Y6ZnS5 (space group C2/m) was studied in DFT-HSE06, where its theoretical energy band gap equals 0.0 eV. Cs2GaVBr6 (space group Fm-3m) was studied in DFT-HSE06, where its theoretical energy band gap equals 1.7 eV. Within DFT-HSE06, LaCuSnS3 (space group Cmcm) is found to have a theoretical energy band gap of 2.0 eV. HfZrTa2Ge2 (space group I4mm) was studied in DFT-r2SCAN, where its theoretical energy band gap equals 0.0 eV. KAg2ZrF8 (space group P-1) was studied in DFT-HSE06, where its theoretical energy band gap equals 1.2 eV. Within DFT-HSE06, K3Ce2PaSe6 (space group C2/m) is found to have a theoretical energy band gap of 0.0 eV. Sr4N2AtBr (space group R-3m) was studied in r2SCAN+rVV10, where its theoretical energy band gap equals 2.2 eV. K3ScNp2Te6 (space group C2/m) was studied in DFT-HSE06, where its theoretical energy band gap equals 1.6 eV.